Computed values

When GeSi3O8 (Immm) (external pressure of 2 GPa) is calculated with PBE0@PBE, the calculated Eg is 6.76 eV.